formula, theory, remark, reaction energy ΔE for host + Nb(s) → Nb-substituted host + Ir(s) [eV], energy of the impurity at this site relative to the same kind of site 4.6 Å deep (negative means more stable here) [eV]
Nb in place of one Ir atom in the top plane of the stepped Ir(211) surface, rev-vdW-DF2, this method missed its lab check on pure metals, -1.76, 0.09